Q: What does r2SCAN+rVV10 shifted to the HSE06 gap give for C7H12O2 in P21?
A: The static index of refraction (electronic only) is 1.57, the ε_inf is 2.45, the n(589 nm) is 1.58, the long-wavelength birefringence is 0.090, the birefringence (λ = 589 nm) is 0.095 and the Abbe number is 69.

Q: What does r2SCAN meta-GGA give for KNaGdNbO5 in P4/nmm?
A: The principal EFG component Vzz at the Nb site is 9.26 ×10²¹ V/m², the η of the EFG at Nb is 0.00, the size of the Nb NMR quadrupolar coupling CQ is 71.7 MHz and the highest NQR transition frequency for Nb is 11.9 MHz.

Task: estimate the r2SCAN+U shifted to the HSE06 gap result for CaFe2(PO4)2 in C2/c, No. 15.
Answer: direct absorption onset at α = 1 μm⁻¹ 4.28 eV, calculated excess of the optical onset over the energy gap 0.45 eV, direct absorption onset at α = 10 μm⁻¹ 6.35 eV, direct absorption coefficient at 589 nm 0.00 per μm and ideal solar cell efficiency for a 0.5 μm thick absorber with direct absorption only 0.0 %

Q: What does r2SCAN meta-GGA give for tantalum boride (TaB3) in C2/m, No. 12?
A: The V/N is 8.6 A^3/atom.